Computed values

A surface Hf atom (bonded to 7 O, and to F of the adsorbate; 3.7 Å below the adsorbate-free surface's top heavy atom) beside intact adsorbed ClF3 on amorphous HfO2 with 6.7 F per nm² (coverage 0.84 per nm²) was studied in r2SCAN ΔSCF on r2SCAN+rVV10 geometries (remark: its lab check passed, but had no case like this; one small patch, and a learned potential made the glass; the surface is metastable, as it has a lower form; partly dissociated, with a bond stretched by over 18%; its calibration, in a metal, may not carry over; at best metastable, as a reacted form is lower; less sure for a transition metal in a compound), where its core-level Hf 4f7/2 binding energy (from the vacuum level of the adsorbate-free surface, calibrated to one measured line) equals 22.50 eV.